Computed values

Task: estimate the PBEsol ΔSCF on r2SCAN+rVV10 geometries result for a C atom (bonded to 3 H and C; C-C 1.53 Å; one of 2 alike) of intact adsorbed Hf(NEtMe)4 on amorphous SiO2 with 4.1 OH groups/nm² (coverage 0.69 per nm²) (remark: not checked against measurements; one small patch, and a learned potential made the glass; the surface is metastable, as it has a lower form; at best metastable, as a reacted form is lower).
Answer: core-level C 1s binding-energy shift (relative to C bonded to 3 H and C in gaseous Hf(NEtMe)4) 0.28 eV